Calculated properties

Within r2SCAN, VMoRh3 (C2/c) is found to have a g(EF) of 0.94 per eV per atom.